DFT results

formula  space group  case  method  remark  gallium-69 contact hyperfine constant [MHz]  anisotropic part (A∥ − a_iso)/2 of the ⁶⁹Ga hyperfine interaction [MHz]
wurtzite gallium nitride  P6_3mc, hexagonal  complex formed by Mg on the Ga site and Mn on the Ga site, charge -1, spin 2, about Cs symmetry, nucleus: Ga with 4 N at 1.92 to 1.96 Å, 3.18 Å from the atom with the most spin, mean of 2 alike  PBEsol on HSE06 geometries  the isotropic part lacks core polarization  32.9  1.92